PET-OMAD-S (machine-learned potential) run on La4Te3S5 (P2) finished: maximum zone-centre vibrational frequency of the computational cell = 247.1 1/cm
SevenNet-l3i5 (machine-learned potential) run on Ba3SrSn2O8 (Cm) finished: maximum zone-centre vibrational frequency of the computational cell = 667.2 1/cm, ΔH_mix relative to Sr2SnO4 (Cmce) and Ba2SnO4 (Cmce) = 11.19 meV/atom
PET-MAD-S 1.6 (machine-learned potential) run on Cs2CaICl3 (Immm) finished: maximum zone-centre vibrational frequency of the computational cell = 262.0 1/cm
SevenNet-0 (machine-learned potential) run on Ba3LaRuZnO8 (Amm2) finished: maximum zone-centre vibrational frequency of the computational cell = 646.1 1/cm
DFT (r2SCAN) run on In3P2Sb (I-4m2) finished: maximum zone-centre vibrational frequency of the computational cell = 314.9 1/cm
PET-OMat-S (machine-learned potential) run on PdPtS4 (Fdd2) finished: maximum zone-centre vibrational frequency of the computational cell = 379.2 1/cm
PET-OMat-S+D3(BJ) (machine-learned potential) run on Ba2CaCdTi2Se8 (Pm) finished: maximum zone-centre vibrational frequency of the computational cell = 378.6 1/cm
PET-OMat-S (machine-learned potential) run on Rb2CuAuI4Br2 (Fmmm) finished: maximum zone-centre vibrational frequency of the computational cell = 253.6 1/cm
PET-OMAD-S (machine-learned potential) run on AgAuSn8 (P2/c) finished: maximum zone-centre vibrational frequency of the computational cell = 146.1 1/cm
MACE-MPA-0 (machine-learned potential) run on Mg4SnGeO8 (Cm) finished: maximum zone-centre vibrational frequency of the computational cell = 667.1 1/cm
MACE-MPA-0 (machine-learned potential) run on Lu2SnTe (I-42d) finished: maximum zone-centre vibrational frequency of the computational cell = 143.4 1/cm
MACE-MPA-0 (machine-learned potential) run on Ni3PdCu2Sn2 (Pn-3m) finished: maximum zone-centre vibrational frequency of the computational cell = 225.7 1/cm
MACE-MPA-0 (machine-learned potential) run on BaSr3Sb4O14 (Amm2) finished: maximum zone-centre vibrational frequency of the computational cell = 735.3 1/cm
SevenNet-0 (machine-learned potential) run on Ba2SrTi2O7 (Cmmm) finished: maximum zone-centre vibrational frequency of the computational cell = 713.7 1/cm, ΔH_mix relative to Sr3Ti2O7 (I4/mmm) and Ba3Ti2O7 (I4/mmm) = 9.204 meV/atom
PET-OMat-S (machine-learned potential) run on Sn8Ge4Pb3Si (Pm) finished: maximum zone-centre vibrational frequency of the computational cell = 285.0 1/cm, ΔH_mix relative to Sn2GeSi (R-3m) and Sn2GePb (R-3m) = 2.112 meV/atom
DFT (PBEsol) run on LaCrCl6 (Fm-3m) finished: maximum zone-centre vibrational frequency of the computational cell = 352.9 1/cm, largest on-site spin moment = 2.669 μB, Hill-averaged Poisson ratio = 0.327
SevenNet-l3i5 (machine-learned potential) run on BaSrCa2Zr2Ti2O12 (R3m) finished: maximum zone-centre vibrational frequency of the computational cell = 848.4 1/cm
PET-OMat-S (machine-learned potential) run on InGaSeS (Ima2) finished: maximum zone-centre vibrational frequency of the computational cell = 333.1 1/cm
PET-OMat-S (machine-learned potential) run on Ti5Ni3Pd3Al (Imm2) finished: maximum zone-centre vibrational frequency of the computational cell = 322.2 1/cm, ΔH_mix relative to Ti5Ni6Al (Immm) and Ti5Pd6Al (Immm) = 27.32 meV/atom
PBEsol+D3 run on SiGeBi2Te6 (P31m) finished: maximum zone-centre vibrational frequency of the computational cell = 404.1 1/cm, ΔH_mix relative to SiBiTe3 (P-31m) and GeBiTe3 (P-31m) = 0.960 meV/atom
SevenNet-l3i5 (machine-learned potential) run on BaSr8MgLa2 (Imm2) finished: maximum zone-centre vibrational frequency of the computational cell = 108.5 1/cm, ΔH_mix relative to BaSr4La (Amm2) and Sr4MgLa (Amm2) = 5.108 meV/atom
SevenNet-l3i5 (machine-learned potential) run on La3Sc3As2S (Cm) finished: maximum zone-centre vibrational frequency of the computational cell = 284.1 1/cm, Hill-averaged Poisson ratio = 0.351, longitudinal acoustic velocity (polycrystalline average) = 3.815 km/s, S-wave velocity of the polycrystalline material = 1.829 km/s, Debye temperature ΘD from the average sound velocity = 208.7 K
MACE-MPA-0 (machine-learned potential) run on In3Ga3AsP5 (Pm) finished: maximum zone-centre vibrational frequency of the computational cell = 347.0 1/cm, ΔH_mix relative to InGaP2 (Cmmm) and InGaAs2 (Cmmm) = -4.709 meV/atom
PET-OMat-S (machine-learned potential) run on Na2PdCrF7 (Imma) finished: maximum zone-centre vibrational frequency of the computational cell = 534.1 1/cm